Calculated properties

hexagonal Ti4AuC2P (space group P-6m2), 197Au Mössbauer effect | r²SCAN | quadrupole splitting (Au) -3.21 mm/s | field gradient Vzz (Au) -30.3 ×10²¹ V/m² | field gradient's asymmetry (Au) 0.00
tetragonal Cd5OS4 (space group I-4m2), antisite S on the O sublattice (S_O) | DD-RSH-CAM | transition level above valence band (+2/+1) 0.05 eV | transition level below conduction band (+2/+1) 2.22 eV | transition level above valence band (+1/0) 0.22 eV | transition level below conduction band (+1/0) 2.05 eV
MnAg2Zn4 (space group Cmmm) | r²SCAN+SOC | orbital moments (spins along c, Mn) 0.008 μB | orbital moments (spins along a, Mn) 0.008 μB
monoclinic C4H2KN3O (space group P2_1/c), electrons in the conduction band | r²SCAN+SOC (remark: The electrons are so heavy that they may hop rather than move in bands, which the calculation assumes) | highest power factor over relaxation time (300 K) 5.6 ×10¹⁰ W/(m K² s) | highest power factor over relaxation time (600 K) 5.1 ×10¹⁰ W/(m K² s) | highest power factor over relaxation time (900 K) 4.2 ×10¹⁰ W/(m K² s)
orthorhombic BaIr2Ga2 (space group Fddd) | r²SCAN | field gradient Vzz (Ir) 31.1 ×10²¹ V/m² | field gradient's asymmetry (Ir) 0.06
BaAgN (space group C2/m) | r²SCAN+rVV10 | elastic constant (C11) 85.6 GPa | elastic constant (C12) 46.0 GPa | elastic constant (C13) 30.9 GPa | elastic constant (C22) 72.9 GPa | elastic constant (C23) 32.1 GPa | elastic constant (C33) 50.2 GPa
hexagonal Sc3Zr3FeTe2 (space group P-62m) | r²SCAN+SOC | orbital moments (spins along c, Sc) -0.005 μB | orbital moments (spins along c, Fe) 0.056 μB | orbital moments (spins along [120], Sc) -0.003 μB | orbital moments (spins along [120], Fe) 0.054 μB
Tl(0001) on In2O3(0001) (corundum structure) | r²SCAN+rVV10 (remark: this method failed a lab check: a work of adhesion's change between two substrates) | contact angle 23 degrees
Ca6GaN5 (space group P63/mcm), interstitial N | r²SCAN with HSE06 band edges (remark: further charges may be stable) | transition level above valence band (+3/+2) 0.08 eV
cubic MgHfF6 (space group Fm-3m), electrons in the conduction band | HSE06+SOC | Seebeck coefficient at 300 K (doping 1e+18 per cm³) -435 μV/K | Seebeck coefficient at 300 K (doping 1e+19 per cm³) -240 μV/K | Seebeck coefficient at 300 K (doping 1e+20 per cm³) -71 μV/K | Seebeck coefficient at 300 K (doping 1e+21 per cm³) -54 μV/K
monoclinic Ni2IrCu2Zn2 (space group C2/m) | r²SCAN | quadrupole coupling size (Ir) 185 MHz | highest NQR line (Ir) 92.8 MHz
Lu3ScO6 (space group R-3), holes | HSE06+SOC | Seebeck coefficient at 900 K (doping 1e+18 per cm³) 860 μV/K | Seebeck coefficient at 900 K (doping 1e+19 per cm³) 662 μV/K | Seebeck coefficient at 900 K (doping 1e+20 per cm³) 464 μV/K | Seebeck coefficient at 900 K (doping 1e+21 per cm³) 267 μV/K
tetragonal CaIrAl6 (space group P4/mmm), 193Ir Mössbauer effect | r²SCAN | quadrupole splitting (Ir) 0.99 mm/s | field gradient Vzz (Ir) 6.44 ×10²¹ V/m² | field gradient's asymmetry (Ir) 0.00
tetragonal BaSrCu2S2F2 (space group P4mm) | GW (G0W0@r²SCAN) | calculated least direct gap 3.18 eV | calculated band gap with spin-orbit coupling 3.17 eV | calculated least direct gap with spin-orbit coupling 3.17 eV
tetragonal CaRhIrGa2 (space group P4/nmm), 193Ir Mössbauer effect | r²SCAN | quadrupole splitting (Ir) -0.75 mm/s | field gradient Vzz (Ir) -4.86 ×10²¹ V/m² | field gradient's asymmetry (Ir) 0.00
monoclinic Ti8GeSb2 (space group C2/m) | r²SCAN | Curie Weiss temperature -115 K
monoclinic ZnIrCl6 (space group C2) | r²SCAN+rVV10 | quadrupole coupling size (Ir) 82.4 MHz | highest NQR line (Ir) 41.2 MHz
tetragonal SrFeGe (space group P4/nmm) | r²SCAN+SOC | orbital moments (spins along [1 −1 0], Fe) 0.065 μB | orbital moments (spins along c, Fe) 0.067 μB
orthorhombic TiVMn (space group Imma) | r²SCAN | Curie Weiss temperature -391 K | magnon bandwidth 1070 meV
rhombohedral MnPdF6 (space group R-3) | r²SCAN+U | magnetic moment 0.00 μB per atom
CuHgTeCl (space group Pbam) | r²SCAN+rVV10 | field gradient Vzz (Hg) -53.1 ×10²¹ V/m² | field gradient's asymmetry (Hg) 0.00
hexagonal Y6FeTe2 (space group P-62m) | r²SCAN+SOC | magnetic anisotropy constant -0.088 MJ/m³ | magnetic anisotropy energy -0.13 meV per magnetic atom
tetragonal BaLa2CoS5 (space group I4/mcm) | r²SCAN | energy above hull 0.0 meV/atom
triclinic Ba4TiN4 (space group P-1), Ba interstitial (Ba_i), in equilibrium with the phases into which the crystal would decompose | r²SCAN with HSE06 band edges (remark: further charges may be stable) | formation energy with Fermi level in mid gap 2.52 eV